Computed values

With DFT-PBEsol, we obtain for a RhPSe(0 0 1) slab in P213 (11.6 Å thin film) an E_vac − E_CBM of 4.93 eV.